* amorphous phase of In-Ga-Zn-O with 2:3:1 cation stoichiometry, O atom (bonded to 3 In and 1 Zn at 1.94 to 2.29 Å), defect-free, quenched sample 3: HSE06 on r2SCAN geometries (remark: such values missed their lab check; a learned potential made the glass) NQCC C_Q for ¹⁷O 4.12 MHz
* amorphous phase of In-Ga-Zn-O with 1:4:1 cation stoichiometry, O atom (bonded to 2 In, 1 Ga and 1 Zn; 3.78 Å from the defect) at an O vacancy holding one H (charge +1; as H on metal; the missing O was bonded to 2 Ga; nearest metals Ga at 1.8 Å, Ga at 2.4 Å, Zn at 2.7 Å, Ga at 2.9 Å and Zn at 3.0 Å): DFT-r2SCAN (remark: such values missed their lab check; a learned potential made the glass) NQCC C_Q for ¹⁷O -2.46 MHz, η (EFG) 0.59
* a-Ga2O3, O atom (bonded to 3 Ga at 1.83 to 2.01 Å) (the 4th highest in coupling of 5 such), defect-free, quenched sample 6: HSE06 on r2SCAN geometries (remark: such values missed their lab check; a learned potential made the glass) NQCC C_Q for ¹⁷O 5.13 MHz
* amorphous phase of In-Ga-Zn-O with 3:2:1 cation stoichiometry, O atom (of a hydroxyl; neighbours Zn at 2.03 Å (which has 3 O), In at 2.23 Å (6 O); H at 0.985 Å; 0.98 Å from the defect) at interstitial H (charge +1; as a hydroxyl; nearest metals Zn at 2.4 Å, In at 2.6 Å, Zn at 2.8 Å, Ga at 3.2 Å and Ga at 3.4 Å): LAK on r2SCAN geometries (remark: such values missed their lab check; a learned potential made the glass; the sign means little, as η is near 1) NQCC C_Q for ¹⁷O 5.21 MHz, η (EFG) 0.92
* a-InGaZnO4, O atom (bonded to 1 In and 2 Ga; 2.41 Å from the defect) at an O vacancy holding one H (charge -1; as H on metal; the missing O was bonded to 2 Ga and 1 Zn; nearest metals Ga at 1.5 Å, Ga at 1.5 Å, Zn at 2.0 Å, Zn at 3.8 Å and In at 3.8 Å): DFT-r2SCAN (remark: such values missed their lab check; a learned potential made the glass; metals trap two of the electrons, and in HSE06 such forms are almost never as stable as charge +1) NQCC C_Q for ¹⁷O 7.05 MHz, η (EFG) 0.27
* indium gallium oxide (amorphous, 1 In per 5 Ga), O atom (bonded to 2 Ga; 3.01 Å from the defect) at interstitial H (charge -1; as H on metal; nearest metals Ga at 1.9 Å, In at 1.9 Å, Ga at 3.0 Å, Ga at 3.2 Å and Ga at 3.5 Å): LAK on r2SCAN geometries (remark: such values missed their lab check; a learned potential made the glass; usually not the lowest form at this charge) NQCC C_Q for ¹⁷O 4.79 MHz
* amorphous phase of In-Ga-Zn-O with 3:1:1 cation stoichiometry, O atom (bonded to 3 In and 1 Zn; 3.24 Å from the defect) at interstitial H (charge -1; as a hydroxyl; nearest metals Zn at 2.5 Å, Ga at 2.7 Å, In at 2.7 Å, Zn at 2.7 Å and In at 2.9 Å): DFT-r2SCAN (remark: such values missed their lab check; a learned potential made the glass; it may ionize in a larger cell; metals trap two of the electrons, and in HSE06 such forms are almost never as stable as charge +1) NQCC C_Q for ¹⁷O -3.49 MHz, η (EFG) 0.44
* amorphous phase of In-Ga-Zn-O with 2:1:3 cation stoichiometry, O atom (bonded to 1 In, 1 Ga and 2 Zn; 2.80 Å from the defect) at an O vacancy holding one H (charge +1; as H on metal; the missing O was bonded to 2 In and 2 Zn; nearest metals Zn at 2.0 Å, In at 2.3 Å, In at 2.3 Å, Zn at 3.0 Å and Zn at 3.1 Å): HSE06 on r2SCAN geometries (remark: such values missed their lab check; a learned potential made the glass) NQCC C_Q for ¹⁷O 2.75 MHz
* amorphous Ga-Zn oxide (Ga:Zn = 1:1), O atom (bonded to 3 Ga; 2.60 Å from the defect) at an O vacancy holding two H (charge +2; as one H on metal and a hydroxyl; the missing O was bonded to 2 Ga and 1 Zn; nearest metals Ga at 1.7 Å, Ga at 1.9 Å, Zn at 2.3 Å, Zn at 2.7 Å and Ga at 3.4 Å): DFT-r2SCAN (remark: such values missed their lab check; a learned potential made the glass) NQCC C_Q for ¹⁷O 4.47 MHz, η (EFG) 0.42
* indium gallium oxide (amorphous, 3 In per 1 Ga), O atom (bonded to 2 In and 1 Ga; 2.92 Å from the defect) at an O vacancy holding two H (charge +2; as one H on metal and a hydroxyl; the missing O was bonded to 3 In and 1 Ga; nearest metals Ga at 2.0 Å, In at 2.1 Å, In at 2.2 Å, In at 2.4 Å and In at 3.6 Å): HSE06 on r2SCAN geometries (remark: such values missed their lab check; a learned potential made the glass) NQCC C_Q for ¹⁷O 5.10 MHz
* indium gallium oxide (amorphous, 2 In per 1 Ga), O atom (of a hydroxyl; neighbours In at 2.19 Å (which has 6 O), In at 2.23 Å (6 O), Ga at 2.24 Å (6 O); H at 0.981 Å; 0.98 Å from the defect) at interstitial H (charge -1; as a hydroxyl; nearest metals Ga at 2.6 Å, In at 2.7 Å, In at 2.7 Å, In at 2.8 Å and Ga at 3.0 Å): HSE06 on r2SCAN geometries (remark: such values missed their lab check; a learned potential made the glass; it may ionize in a larger cell; metals trap two of the electrons, and in HSE06 such forms are almost never as stable as charge +1) NQCC C_Q for ¹⁷O -5.74 MHz, η (EFG) 0.78
* amorphous In-Ga oxide (In:Ga = 1:2), O atom (bonded to 2 In and 1 Ga at 1.85 to 2.16 Å), defect-free, quenched sample 6: DFT-r2SCAN (remark: such values missed their lab check; a learned potential made the glass) NQCC C_Q for ¹⁷O 5.15 MHz, η (EFG) 0.24
* amorphous In-Zn oxide (In:Zn = 1:1), O atom (bonded to 1 In and 3 Zn; 3.06 Å from the defect) at interstitial H (charge +1; as a hydroxyl; nearest metals Zn at 2.3 Å, Zn at 2.3 Å, Zn at 2.6 Å, In at 2.6 Å and In at 2.8 Å): DFT-r2SCAN (remark: such values missed their lab check; a learned potential made the glass) NQCC C_Q for ¹⁷O 3.60 MHz, η (EFG) 0.71
* gallium zinc oxide (amorphous, 1 Ga per 2 Zn), O atom (bonded to 2 Ga and 2 Zn at 1.83 to 2.15 Å), defect-free, quenched sample 5: DFT-r2SCAN (remark: such values missed their lab check; a learned potential made the glass) NQCC C_Q for ¹⁷O 2.72 MHz, η (EFG) 0.46
* gallium zinc oxide (amorphous, 5 Ga per 1 Zn), O atom (bonded to 2 Ga at 1.77 Å), defect-free, quenched sample 3: HSE06 on r2SCAN geometries (remark: such values missed their lab check; a learned potential made the glass) NQCC C_Q for ¹⁷O 5.55 MHz
* indium zinc oxide (amorphous, 1 In per 2 Zn), O atom (bonded to 2 In and 2 Zn; to 1 In and 3 Zn without the defect; 2.48 Å from the defect) at an O vacancy (charge 0; the missing O was bonded to 1 In and 3 Zn; nearest metals Zn at 1.7 Å, Zn at 1.8 Å, In at 2.2 Å, Zn at 2.7 Å and In at 3.0 Å): HSE06 on r2SCAN geometries (remark: such values missed their lab check; a learned potential made the glass; it may ionize in a larger cell; includes a lasting rearrangement of the glass) NQCC C_Q for ¹⁷O -1.15 MHz
* amorphous phase of In-Ga-Zn-O with 5:1:3 cation stoichiometry, O atom (bonded to 2 In and 1 Zn; 2.90 Å from the defect) at an O vacancy (charge 0; the missing O was bonded to 3 In and 1 Zn; nearest metals Zn at 1.7 Å, In at 2.0 Å, In at 2.2 Å, In at 2.8 Å and Zn at 3.0 Å): LAK on r2SCAN geometries (remark: such values missed their lab check; a learned potential made the glass; it may ionize in a larger cell) NQCC C_Q for ¹⁷O 4.45 MHz
* amorphous Ga-Zn oxide (Ga:Zn = 2:1), O atom (bonded to 1 Ga and 2 Zn; 2.50 Å from the defect) at interstitial H (charge -1; as H on metal; nearest metals Ga at 1.7 Å, Zn at 1.8 Å, Ga at 2.2 Å, Zn at 3.0 Å and Ga at 3.1 Å): LAK on r2SCAN geometries (remark: such values missed their lab check; a learned potential made the glass; usually not the lowest form at this charge; the sign means little, as η is near 1) NQCC C_Q for ¹⁷O -4.60 MHz
* amorphous phase of In-Ga-Zn-O with 1:2:1 cation stoichiometry, O atom (bonded to 1 In, 1 Ga and 2 Zn; 2.68 Å from the defect) at an O vacancy with one H 3.5 Å away (charge -1; as H on metal; the missing O was bonded to 1 In and 2 Ga; the metals nearest to the vacant site are In at 1.5 Å, Ga at 1.7 Å, In at 2.6 Å, Ga at 2.9 Å and Ga at 3.2 Å): LAK on r2SCAN geometries (remark: such values missed their lab check; a learned potential made the glass; metals trap two of the electrons, and in HSE06 such forms are almost never as stable as charge +1) NQCC C_Q for ¹⁷O 2.30 MHz
* indium zinc oxide (amorphous, 5 In per 1 Zn), O atom (bonded to 4 In at 2.10 to 2.39 Å), defect-free, quenched sample 6: DFT-r2SCAN (remark: such values missed their lab check; a learned potential made the glass) NQCC C_Q for ¹⁷O -4.27 MHz, η (EFG) 0.26
* indium zinc oxide (amorphous, 2 In per 1 Zn), O atom (bonded to 3 In and 1 Zn at 2.04 to 2.23 Å), defect-free, quenched sample 7: DFT-r2SCAN (remark: such values missed their lab check; a learned potential made the glass) NQCC C_Q for ¹⁷O 2.29 MHz, η (EFG) 0.54
* amorphous phase of In-Ga-Zn-O with 1:3:2 cation stoichiometry, O atom (bonded to 1 In, 1 Ga and 1 Zn; 3.31 Å from the defect) at an O vacancy (charge 0; the missing O was bonded to 1 In, 1 Ga and 2 Zn; nearest metals In at 1.5 Å, Zn at 1.8 Å, Ga at 2.0 Å, Zn at 2.5 Å and Ga at 3.6 Å): HSE06 on r2SCAN geometries (remark: such values missed their lab check; a learned potential made the glass) NQCC C_Q for ¹⁷O 5.44 MHz
* gallium zinc oxide (amorphous, 1 Ga per 5 Zn), O atom (bonded to 4 Zn; 2.69 Å from the defect) at an O vacancy holding one H (charge +1; as H on metal; the missing O was bonded to 5 Zn; nearest metals Zn at 2.1 Å, Zn at 2.1 Å, Zn at 2.4 Å, Zn at 2.4 Å and Zn at 2.8 Å): HSE06 on r2SCAN geometries (remark: such values missed their lab check; a learned potential made the glass) NQCC C_Q for ¹⁷O -3.19 MHz
* amorphous In2O3, O atom (bonded to 4 In at 2.10 to 2.39 Å), defect-free, quenched sample 5: DFT-r2SCAN (remark: such values missed their lab check; a learned potential made the glass) NQCC C_Q for ¹⁷O 2.16 MHz, η (EFG) 0.25